First-principles data

RuCp2 adsorbed on GaN(10-10), with one NH2 on each top Ga and one H on each top N, coverage 1.01 × 10¹⁴ cm⁻², molecular state; r2SCAN+rVV10; shortest nonbonded distance from adsorbate Ru to surface H: 3.15 Å